Simulation summary

According to r2SCAN, LuB2C2 [P4/mbm] has a bulk modulus of 193 GPa.
According to r2SCAN, against HSE06's band edges, K substituting for Ba in barium rhodium niobium oxide Ba2RhNbO6 [Fm-3m, #225] has a dopant acceptor level above the valence-band top of 0.29 eV and a defect's deepest level, from the nearer band edge of 0.29 eV.
According to r2SCAN+U, the indium vanadium oxide In2VO5 [Pna21, #33] has a bulk modulus of 185 GPa.
According to r2SCAN+rVV10, Ta5SbSe3 [Cm, #8] has a bulk modulus of 138 GPa.
At the r2SCAN+rVV10 level, CuCa2AsTe [P63/mmc, #194] shows a calculated least direct gap of 1.13 eV.
At the r2SCAN level, H in an interstitial position in ReMo2GeSi5 [I4mm, #107] shows a change of the cell's net moment with one H atom added of 0.00 μB.
At the an optimally tuned hybrid (PBE-based, with a spin-orbit correction) level, NbW2S5Cl [R3m] shows a calculated excess of the least direct gap over the band gap, by the optimally tuned hybrid of 0.67 eV.
At the r2SCAN+rVV10 level, the lithium zinc gallium sulfide LiZn2GaS4 [Pmn21, #31] shows a volume of 20 Å³ per atom.
At the r2SCAN level, Hf2Ti19Al39 intermetallic [Pmmm, #47] shows a largest atomic moment of 0.49 μB, a magnetisation of 0.01 T, a size of the spin polarisation at Fermi level of 4 % and a lead of parallel spins over the best other order of 10 meV per magnetic atom.
According to r2SCAN, the (10-12) face of hafnium antimonide Hf5Sb3 [P63/mcm, #193] has a surface energy of 1.1 J/m².
At the r2SCAN+U+rVV10 level, GeV2F12 [R-3, #148] shows an exfoliation energy of 14.8 meV/Å².
At the r2SCAN level, the (100) face of scandium indium germanide Sc2InGe2 [P4/mbm, #127] shows a work function of 4.1 eV.
At the r2SCAN level, the silver scandium tungsten oxide AgScW2O8 [C2/c, #15] shows a density of 7.29 g/cm³ and a cohesive energy of 6.21 eV/atom.
At the r2SCAN level, La3Ge2Si [Cmcm] shows a density of 6.15 g/cm³, an energy above competing phases of 13 meV/atom, a cohesive energy of 4.93 eV/atom and a states at Fermi level of 0.64 per eV per atom.
At the r2SCAN+U level, the lanthanum copper oxide LaCuO3 [Pm-3m, #221] shows a shear modulus of 111 GPa and a Young's modulus of 278 GPa.
At the r2SCAN+rVV10 level, the potassium aluminum telluride KAlTe2 [I-42d, #122] shows a density of 3.79 g/cm³, an energy above competing phases of 48 meV/atom and a cohesive energy of 3.32 eV/atom.